Calculated properties

- HfO₂ (space group Pca2₁), Ti_Hf-Oᵢ pair: HSE06 hybrid DFT (+2/0) thermodynamic transition level above the valence band edge 1.04 eV, (+2/0) thermodynamic transition level below the conduction band edge 5.04 eV, (0/-2) thermodynamic transition level above the valence band edge 2.44 eV, (0/-2) thermodynamic transition level below the conduction band edge 3.65 eV, (-2/-3) thermodynamic transition level above the valence band edge 4.05 eV, (-2/-3) thermodynamic transition level below the conduction band edge 2.04 eV
- defect chalcopyrite HgAl2Se4 (space group I-4), F on Se's site: r2SCAN with HSE06 band edges (+1/-1) thermodynamic transition level above the valence band edge 1.83 eV, (+1/-1) thermodynamic transition level below the conduction band edge 0.58 eV